single iodine atom substituted into the niobium lattice 2.2 Å beneath the (110) face by rev-vdW-DF2 → height of the iodine atom over the uppermost atoms of the pristine surface -2.34 Å, off-site displacement of I 0.10 Å, shortest I–Nb distance 2.86 Å, q_Bader(I) -0.80 e, Δr_max (host atoms) 0.11 Å
gaseous SiH(OMe)⁺, doublet, cation of: hydrido(methoxo)silicon by ωB97X-D3(BJ) → Si(center)–H(ligand) distance 1.504 Å, Si–O distance 1.552 Å, H–Si–O interatomic angle 112 °
polar Pca2₁ phase of ZrO2 with 12.5 cat.% La and 12.5 cat.% Ta, fully relaxed, one Zr24La4Ta4O64 special quasirandom structure (SQS), single-domain, x_1 along the long axis and x_3 along P, with P referenced to fluorite by r2SCAN (remark: not checked against measurements; the polar phase is strongly distorted) → stiffness tensor element c11 167 GPa, stiffness tensor element c22 329 GPa, stiffness tensor element c33 321 GPa, stiffness tensor element c23 130 GPa, stiffness tensor element c13 58 GPa, stiffness tensor element c12 81 GPa
wurtzite GaN co-doped with Mg (8.33% of cation sites) and Ge (8.33% of cation sites), 0 GPa, Ga40Mg4Ge4N48 quasirandom supercell, single configuration, one polar domain by HSE06 (remark: the same calculation in r2SCAN+rVV10 missed its lab check) → piezoelectric charge coefficient (d33) 2.9 pm/V, piezoelectric charge coefficient (d31) -1.4 pm/V, piezoelectric charge coefficient (d15) -3.1 pm/V, substrate-clamped piezoelectric response d33,f along c 2.12 pm/V
Si, interstitial Re atom, charge -1, spin 1, about Td symmetry, nucleus: Si with 4 Si at 2.35 to 2.36 Å, 4.49 Å from the atom with the most spin, mean of 12 alike by PBEsol on HSE06 geometries (remark: sensitive to the k-mesh; the isotropic part lacks core polarization) → isotropic hyperfine interaction with the ²⁹Si nucleus -9.88 MHz, axial component b of the ²⁹Si hyperfine tensor (A∥ = a + 2b) -0.13 MHz
dried amorphous SiO2, with strained, exposed Si and 1.4 free OH per nm², surface Si atom (bonded to H and 3 O; 1.4 Å below the adsorbate-free surface's top heavy atom) beside reacted SiH3(NiPr2) (split into C6H16NSi (on O) and H (on Si)), coverage 0.69 per nm² by r²SCAN on r²SCAN+rVV10 geometries (remark: one small patch, and a learned potential made the glass; the surface is metastable, as it has a lower form; other products may be lower) → atoms-in-molecules (AIM) charge on Si in the ground state 3.10 e, net Bader charge of the core-ionized silicon atom, core-hole charge included 3.10 e
gas-phase dissociation PtHMe3 → PtHMe2 + CH3 by PBE0-D3(BJ)//ωB97X-D3(BJ) (remark: not checked against measurements) → bond dissociation energy at 0 K 1.77 eV
gas-phase reaction IrCp(CO)(NMe3) → IrCp(NMe3) + CO by PBE0-D3(BJ) (remark: not checked against measurements; a species has a lower, rearranged form) → bond strength as the dissociation enthalpy at T = 298 K 292.9 kJ mol⁻¹, ΔS(298 K, 1 bar) for the reaction 175 J/(mol K)
wurtzite GaN with Sc on 41.7% of the cation sites, (0001) film at 0% biaxial strain, one quasi-random Ga28Sc20N48 cell by PBEsol (remark: not checked against measurements) → static dielectric tensor component ε_11 = ε_22 at constant strain (3 ∥ c) 11.49, ε_∥(0) for E ∥ c at fixed strain 14.56
pristine Mo(110), reaction InMe3 → InCH3* + CH3* + CH3* (in which further bonds part too; InMe3 = trimethylindium), cell footprint 1.12 nm², gas pressure set to 10 Pa by transition-state theory on rev-vdW-DF2//r²SCAN+rVV10 (remark: this method missed its lab check on sticking probabilities; an upper limit; no saddle was found) → log10 of the reaction probability per surface collision at 250 °C 0.0
Ge (P63/mmc), interstitial He at the I3 (T2) stacking fault on (0001), q = 0, with respect to the lowest-energy site in the bulk by r²SCAN (VASP) (remark: not checked against measurements) → site energy at 0.0 Å from the fault center with 6 Ge neighbors -0.006 eV, site energy at 2.9 Å from the fault center with 4 Ge neighbors 0.287 eV
vacuum-separated ZrO2 (001) slab containing 6 cation layers and constructed from the monoclinic structure (space group P21/c), biaxial strain ε = +1.5%, bare surfaces by r²SCAN+rVV10 (remark: not checked against measurements) → average metal–oxygen bond distance for surface O bonded to 2 cations 2.05 Å, average Bader charge of 2-fold coordinated surface O -1.28 e, average metal–oxygen bond distance for surface O bonded to 3 cations 2.07 Å, average Bader charge of 3-fold coordinated surface O -1.29 e, average metal–oxygen bond distance for surface O bonded to 4 cations 2.28 Å, average Bader charge of 4-fold coordinated surface O -1.38 e
non-crystalline In–Ga–Zn oxide with [In]:[Ga]:[Zn] = 2:1:1, In atom (bonded to 6 O; 2.91 Å from the defect) at interstitial H (charge +1; as a hydroxyl; nearest metals Zn at 2.4 Å, In at 2.6 Å, Zn at 2.6 Å, Ga at 2.7 Å and In at 2.8 Å) by r2SCAN (remark: such values missed their lab check, which had only other elements; a learned potential made the glass; includes a lasting rearrangement of the glass) → C_Q(¹¹⁵In) 254 MHz, EFG asymmetry parameter η 0.59
CCHCHCHCHCC(a) → CCHCHCCHCC(a) + H(a) on the Ru(10-15) facet by optB88-vdW//rev-vdW-DF2 (remark: not checked against measurements) → reaction energy E_rxn, non-interacting separate adsorbates -0.29 eV
initially bare Si0.5Ge0.5(100), with buckled dimers (p(2×2)), after adsorbing 3.3 Br per nm², removal of one surface atom as SiBr(g), 1.23 nm² cell by RPBE//r²SCAN+rVV10 (remark: not checked against measurements; an upper bound; one random arrangement of the alloy) → removal energy at the easiest site found, with any ligands taken from the surface 3.87 eV
AlCl3 on the bare copper (110) surface, molecular adsorption, coverage 0.93 nm⁻² by r²SCAN+rVV10 → shortest adsorbate–surface Al–Cu distance 2.48 Å, shortest adsorbate–surface Cl–Cu distance 2.35 Å, maximum change in Al–Cl bond length upon adsorption 0.238 Å
4H-SiC, interstitial Si, 4H polytype, charge -1, spin 1/2, about C1 symmetry, nucleus: Si with 2 C at 1.79 to 1.85 Å and 3 Si at 2.04 to 2.48 Å, part of the defect and with the most spin by r²SCAN on HSE06 geometries (remark: this charge is never the stable one) → site spin magnetisation (Voronoi-cell integration) 0.388 electrons
Pd3In (Pm-3m), r2SCAN-optimized geometry by PBEsol → ρλ at constant λ 9.72 ×10⁻¹⁶ Ω m²
low-density amorphous InGaZnO4 (4.75 g/cm³), Ga atom (bonded to 4 O at 1.81 to 1.91 Å) (the higher in coupling of 2 such), undefected host, quenched structure no. 1 by r2SCAN (remark: such values missed their lab check; a learned potential made the glass) → ⁷¹Ga C_Q -17.9 MHz, EFG asymmetry parameter η 0.65
GaAs, vacant As lattice site, net charge +3 e by PBEsol (remark: a lower structure may have been missed; this charge state may not be the stable one) → d(vac–Ga) for the 4 Ga atoms closest to the vacancy 2.99 Å
amorphous In-Ga-Zn oxide (In:Ga:Zn = 3:1:1), Zn atom (neighbours O at 1.93, 1.97, 2.03 and 2.08 Å; H at 1.72 Å; nearest metal In at 3.02 Å; 1.72 Å from the defect) at interstitial H (charge 0; as H on metal; nearest metals Zn at 1.7 Å, In at 1.9 Å, In at 3.4 Å, In at 3.5 Å and Zn at 3.6 Å) by r2SCAN (remark: a learned potential made the glass; the structure isn't a minimum in HSE06; this form is never the stable one in HSE06) → local s spin magnetization inside the PAW sphere -0.014 electrons, l = 1 projected spin population in the atom's PAW augmentation sphere -0.010 electrons, spin-up minus spin-down d occupation in the atom's PAW sphere 0.100 electrons
the reaction SiCl2F2* → SiCl2F* + F* on Si-terminated NbSi2(10-12) by rev-vdW-DF2 (remark: this method missed its lab check) → transition-state energy relative to the adsorbed reactant 0.88 eV, transition-state level on the energy profile, with the gas-phase reactant as zero 0.56 eV
elementary step CHNH2* + * → CHNH* + H* on C54-TiSi2(111) with Si termination by RPBE//rev-vdW-DF2 → transition-state energy relative to the adsorbed reactant 1.12 eV
gaseous Re(OH)4⁺, singlet, cation of: tetrahydroxorhenium by ωB97X-D3(BJ) → Re(center)–O(ligand) distance 1.805 Å, smallest O–Re–O bond angle 94 °, largest ∠O–Re–O 143 °